[RPBE on r²SCAN geometries] the midpoint of the slip by 1/2[1-11] on (110) in a random bcc W0.667Ti0.333 alloy, without segregation (remark: not checked against measurements): gamma-surface energy (GSFE) = 1130 mJ/m²